We ran r2SCAN on CNS2V4 in P-3m1 and found that its V 3d PDOS at EF (states/eV/V atom) is 1.68, its C 2p PDOS at EF (states/eV/C atom) is 0.066, its N 2p PDOS at EF (states/eV/N atom) is 0.27 and its S 3p PDOS at EF (states/eV/S atom) is 0.17. We ran r2SCAN on MnNi4Pd in F-43m and found that its Mn 3d PDOS at EF (states/eV/Mn atom) is 0.24, its Ni 3d PDOS at EF (states/eV/Ni atom) is 0.99 and its Pd 4d PDOS at EF (states/eV/Pd atom) is 0.58. When Al2Zn7 in P-31m is calculated with r2SCAN, the Zn 3d PDOS at EF (states/eV/Zn atom) is 0.009 and the Al 3p PDOS at EF (states/eV/Al atom) is 0.28. When Au4Ge2Zr3 in P-62m is calculated with r2SCAN, the Zr 4d PDOS at EF (states/eV/Zr atom) is 0.87, the Au 5d PDOS at EF (states/eV/Au atom) is 0.088, the Ge 4s PDOS at EF (states/eV/Ge atom) is 0.007 and the Ge 4p PDOS at EF (states/eV/Ge atom) is 0.12. We ran r2SCAN on Ga8La3 in Immm and found that its La 5d PDOS at EF (states/eV/La atom) is 0.51, its La 4f PDOS at EF (states/eV/La atom) is 0.056, its Ga 4s PDOS at EF (states/eV/Ga atom) is 0.020 and its Ga 4p PDOS at EF (states/eV/Ga atom) is 0.13. We ran r2SCAN on B2BiO6Sr in C2/c and found that its Sr 4d PDOS at EF (states/eV/Sr atom) is 0.034, its Bi 6s PDOS at EF (states/eV/Bi atom) is 0.62, its Bi 6p PDOS at EF (states/eV/Bi atom) is 0.018, its B 2p PDOS at EF (states/eV/B atom) is 0.026 and its O 2p PDOS at EF (states/eV/O atom) is 0.33. We ran r2SCAN on Cu3NiSi4Zr2 in P-4m2 and found that its Zr 4d PDOS at EF (states/eV/Zr atom) is 0.57, its Ni 3d PDOS at EF (states/eV/Ni atom) is 0.27, its Cu 3d PDOS at EF (states/eV/Cu atom) is 0.059 and its Si 3p PDOS at EF (states/eV/Si atom) is 0.13. When YbIrIn5 in P4/mmm is calculated with r2SCAN, the Yb 5d PDOS at EF (states/eV/Yb atom) is 0.35, the Yb 4f PDOS at EF (states/eV/Yb atom) is 0.55, the Ir 5d PDOS at EF (states/eV/Ir atom) is 0.37, the In 5s PDOS at EF (states/eV/In atom) is 0.043 and the In 5p PDOS at EF (states/eV/In atom) is 0.21.